| compound | space group | theory | volume [Å³/atom] |
|---|---|---|---|
| MgAl2SbAsSe4 | P3m1 | vdW-DF3-opt2 | 25.0 |
| Ga8Si | P222_1 | r2SCAN meta-GGA | 20.3 |
| SrGaRuO5 | C2/c | r2SCAN meta-GGA | 12.9 |
| Na4MoSe5 | P-1 | r2SCAN meta-GGA | 27.8 |